Simulation summary

Q: What does HSE give for a complex of an Al-for-La substitution and a Si-for-La substitution in hexagonal La2O3?
A: The binding energy of the complex (positive if bound) for (Al_{La}–Si_{La})^2+ from Al_{La}^+ + Si_{La}^+ is 0.00 eV, the binding energy of the complex (positive if bound) for (Al_{La}–Si_{La})^+ from Al_{La}^0 + Si_{La}^+ is -0.06 eV and the binding energy of the complex (positive if bound) for (Al_{La}–Si_{La})^- from Al_{La}^0 + Si_{La}^- is 0.38 eV.

Q: What does r2SCAN+rVV10 with HSE06 band edges give for Ag on the In site in In2AgSbTe2 (space group #36) (remark: further charges may be stable)?
A: The unpaired-spin count for q = -1 is 1 and the unpaired-spin count for q = -2 is 0.00.

Task: estimate the HSE result for AgSb2F12 (101) (space group #2) (2 F termination above F, from the bulk band edges).
Answer: E_vac − E_CBM 8.17 eV

Task: estimate the r2SCAN with HSE06 band edges result for interstitial Ag in fischesserite AuAg3Se2.
Answer: (+/0) thermodynamic transition level above the valence band edge 0.88 eV and (+/0) thermodynamic transition level below the conduction band edge 0.01 eV

Task: estimate the r2SCAN+rVV10 result for Au3Rb3Sb2 (0001) (space group #166) (a half layer of Rb termination above Sb, from the bulk band edges).
Answer: ionization energy 2.93 eV

Task: estimate the r²SCAN result for NiAs-type SnCu (10-11) (space group #194) (a half layer of Cu termination above Sn).
Answer: outward displacement of the outermost Cu atoms relative to the slab centre -0.54 Å

Q: What does r2SCAN with HSE06 band edges give for an As vacancy defect in Ca2BiO6As (space group #36) (remark: further charges may be stable)?
A: The zero-phonon line (ZPL) for electron capture at q = -2 is 2.36 eV, the structural relaxation energy after a defect of charge -2 captures an electron is 0.85 eV, the average phonon energy ⟨ħω⟩ for electron trapping at a defect of charge -2 is 63 meV, the lower bound to the Huang-Rhys S factor for electron capture at a centre in charge state -2 is 13.6, the classical NMP barrier (e⁻ capture, initial charge state -2) is 0.68 eV and the PL band maximum ħω_max for radiative capture of a CBM electron in charge state -2 is 1.52 eV.

Task: estimate the r2SCAN with HSE06 band edges result for a Na vacancy defect in AgNa4F5 (space group #71) (4i, frac. coords. 0 0 0.4, growth conditions minimizing the defect's E_form) (remark: further charges may be stable; Its formation energy is below zero at every Fermi level, so either the crystal takes up this defect in bulk, or a competing phase that would limit it isn't listed).
Answer: formation energy in the 0 charge state with the Fermi level at the valence band maximum -0.72 eV and formation energy in the -1 charge state with the Fermi level at the valence band maximum 1.10 eV